First-principles data

Crystal  Theory  Result
Sn for Si in the film (site 1, with 4 Si as neighbours) at a contact of amorphous Ti0.33Si0.67 on Si, sample 3  r2SCAN (VASP, relaxed, force limit: 0.01, spin orbit: False)  segregation energy E_seg from the bulk -0.338 eV; n-SBH change 0.0318 eV; V_doped − V_undoped 8.28 Å^3
Sb for Si in plane 2 (site 3, with 2 Ti and 3 Si as neighbours) at a contact of amorphous Ti0.50Si0.50 on Si, sample 23  PET-MAD (a learned potential, unrelaxed)  segregation energy E_seg from the bulk -0.203 eV
B for Si in plane 1 (site 1, with 4 Si as neighbours) at a contact of amorphous Zr0.50Si0.50 on Si, sample 3  r2SCAN (VASP, relaxed)  segregation energy E_seg from the bulk -0.493 eV; n-SBH change 0.154 eV; V_doped − V_undoped -12.5 Å^3
B for Si in the film (site 2, with 4 Ti and 4 Si as neighbours) at a contact of amorphous Ti0.50Si0.50 on Si, sample 3  PET-MAD (a learned potential, unrelaxed)  segregation energy E_seg from the bulk -0.48 eV
boron incorporated in the film on the germanium site surrounded by 5 titanium and 2 germanium atoms (site 8) in sample 1 of germanium contacted with amorphous Ti0.50Ge0.50  r2SCAN (VASP, relaxed)  segregation energy E_seg from the bulk -0.499 eV; n-SBH change -0.0592 eV; V_doped − V_undoped -7.82 Å^3
substitutional B on Si site 1 of plane 4, with 4 Si nearest neighbors, in sample 3 of an amorphous Co0.50Si0.50 contact to Si  HSE06 + spin-orbit coupling  segregation energy E_seg from the bulk -0.409 eV; n-SBH change 0.929 eV
substitutional S on Si site 4 of plane 2, with 4 Si nearest neighbors, in sample 4 of an amorphous Ti0.33Si0.67 contact to Si  r2SCAN (VASP, relaxed, force limit: 0.01)  segregation energy E_seg from the bulk -1.47 eV; n-SBH change -0.604 eV; V_doped − V_undoped -1.93 Å^3
arsenic incorporated in the film on the silicon site surrounded by 1 titanium and 3 silicon atoms (site 1) in sample 4 of silicon contacted with amorphous Ti0.50Si0.50  r2SCAN (VASP, relaxed)  segregation energy E_seg from the bulk -0.736 eV; n-SBH change -0.042 eV; V_doped − V_undoped 2.05 Å^3
substitutional Ga on Si site 2 of plane 3, with 4 Si nearest neighbors, in sample 11 of an amorphous Ti0.50Si0.50 contact to Si  r2SCAN (our DFT code, unrelaxed)  segregation energy E_seg from the bulk -0.819 eV; n-SBH change 0.299 eV
indium incorporated in the film on the silicon site surrounded by 3 titanium and 3 silicon atoms (site 1) in sample 15 of silicon contacted with amorphous Ti0.50Si0.50  r2SCAN (VASP, relaxed, spin orbit: False)  segregation energy E_seg from the bulk -1.59 eV; n-SBH change -0.0339 eV; V_doped − V_undoped 10.1 Å^3
In for Si in plane 2 (site 4, with 4 Si as neighbours) at a contact of amorphous Mo0.33Si0.67 on Si, sample 2  HSE06 (VASP, unrelaxed)  segregation energy E_seg from the bulk -0.956 eV; n-SBH change 0.160 eV
wide sample 6 of Si0.5Ge0.5 contacted by amorphous Ti0.50(Si,Ge)0.50 with B substituted for Si at site 3 of plane 3 (coordination: 4 Si)  r2SCAN (VASP, relaxed)  segregation energy E_seg from the bulk -0.0806 eV; n-SBH change 0.260 eV; V_doped − V_undoped -16.7 Å^3
aluminum incorporated in the film on the silicon site surrounded by 6 titanium and 2 silicon atoms (site 7) in sample 1 of silicon contacted with amorphous Ti0.50Si0.50  PET-MAD (a learned potential, unrelaxed)  segregation energy E_seg from the bulk -0.353 eV
In-doped a-Ti0.50(Si,Ge)0.50/Si0.5Ge0.5 contact (sample 9, dopant on Ge site 3 in plane 3, with 2 Ge and 2 Si neighbors)  PET-MAD (a learned potential, unrelaxed)  segregation energy E_seg from the bulk 0.0802 eV
Sn for Ge in plane 3 (site 4, with 4 Si as neighbours) at a contact of amorphous Ni0.50(Si,Ge)0.50 on Si0.5Ge0.5, sample 2  r2SCAN (VASP, relaxed)  segregation energy E_seg from the bulk -0.13 eV; n-SBH change 0.00816 eV; V_doped − V_undoped 6.22 Å^3
Ge-site Ga impurity in the amorphous overlayer of Ti0.33(Si,Ge)0.67/Si0.5Ge0.5 contact sample #2 (site #5, neighbors Ti ×5, Ge ×1, Si ×1)  r2SCAN (our DFT code, unrelaxed)  segregation energy E_seg from the bulk -0.415 eV; n-SBH change 0.0706 eV